Simulation summary

## N adatom on clean TaC(100), 0.78/nm² coverage
rev-vdW-DF2 results
shortest adsorbate–surface N–Ta distance: 2.17 Å

## pyridine adsorbed on amorphous Ta2O5 with 4.7 OH per nm², molecularly adsorbed at 0.79 per nm²
r2SCAN+rVV10 results
remark: distant slab atoms move, so it may depend on the cell's size; one small patch, and a learned potential made the glass; the surface is metastable, as it has a lower form
shortest adsorbate–surface N–Ta distance: 2.33 Å